Simulation summary

InGaZnO$_4$ (indium gallium zinc oxide) (P2/m), Al$_\text{Ga}$-O$_\text{i}$, Ga and Zn ordered in rows, charge +1, C1 but nearly Cs symmetry, local vibrational mode: the highest of 3, mainly a stretch of O-O by HSE06 at r²SCAN's lattice (remark: its lab check passed, but had no case like this) -> harmonic vibrational wavenumber 1318 cm⁻¹
gas-phase reaction GeCl3(NEt2) → GeCl3(NHEt) + C2H4 by transition-state theory on ωB97M-V//PBE0-D3(BJ) (remark: not checked against measurements) -> log10 of the first-order rate coefficient at the high-pressure limit, in s⁻¹, at 200 °C -20.1, log10 of the first-order rate coefficient at the high-pressure limit, in s⁻¹, at 300 °C -14.2, log10 of the first-order rate coefficient at the high-pressure limit, in s⁻¹, at 400 °C -10.1
Si-N cleavage reaction in the SiN_x wet etch by aqueous HF (model cluster Si(NHSiH$_3$)$_2$(NH$_2$)-NHSiH$_3$), 3 further explicit waters, etchant at 1 mol/L, an alternative to the lowest path found, associative path by r²SCAN-D4/SMD//B3LYP-D4 (remark: this method missed its lab check; ωB97M-V's Si-N barriers are far below those from measured etch rates) -> activation free energy at 25 °C (largest rise from the reactants or any earlier minimum) 61.3 kJ/mol
wet chemical oxidation of the Ge-Si bond in SiGe (cluster model Ge(OH)$_2$F-SiH$_3$) by aqueous H$_2$O$_2$, 3 further explicit waters, etchant at 1 mol/L, multistep oxidation by B3LYP-D4/C-PCM (remark: this method missed its lab check; ωB97M-V's barriers for Ge and SiGe are far above those from measured etch rates) -> free energy difference at 25 °C between the two points that fix the ωB97M-V barrier (upper minus lower) 76.7 kJ/mol